r2SCAN meta-GGA gives Os₃ReLu₂ (space group #194) (without spin polarization) a computed band gap of 0.00 eV.
r2SCAN meta-GGA gives Fe₂SrAsP (space group #107) a computed band gap of 0.00 eV.
HSE06 hybrid DFT predicts that AlLiSeBr₂ (space group #21) has a computed band gap of 4.76 eV.
r2SCAN meta-GGA predicts that Pd₉Ca₂B₆ (space group #191) has a computed band gap of 0.00 eV.
HSE06 hybrid DFT gives HfLu₂N₃Cl (space group #187) a computed band gap of 2.29 eV.
r2SCAN meta-GGA gives Al₂CaSe₄ (space group #66) a computed band gap of 3.54 eV.
r2SCAN meta-GGA gives Nb₄LiS₈ (space group #160) a computed band gap of 0.00 eV.
DD-r²SCANH with spin-orbit coupling gives LaCaH₅ (space group #123) a computed band gap of 1.96 eV.